Calculated properties

When monoclinic FeCH3PO3·H2O (P2_1, no. 4) is calculated with r²SCAN+rVV10 shifted to the HSE06 gap, the threshold energy for direct absorption of 1 per micrometer is 4.13 eV, the calculated offset of the absorption onset above the band gap is 0.02 eV, the threshold energy for direct absorption of 10 per micrometer is 8.18 eV, the absorption coefficient at 589 nm from direct transitions is 0.00 per μm and the ideal PCE at 0.5 μm absorber thickness (direct transitions only) is 0.0 %.
When monoclinic K2NiSnO4 (C2, no. 5) is calculated with r²SCAN+U shifted to the HSE06 gap, the threshold energy for direct absorption of 1 per micrometer is 3.09 eV, the calculated offset of the absorption onset above the band gap is 0.12 eV, the threshold energy for direct absorption of 10 per micrometer is 4.32 eV, the absorption coefficient at 589 nm from direct transitions is 0.00 per μm and the ideal PCE at 0.5 μm absorber thickness (direct transitions only) is 3.4 %.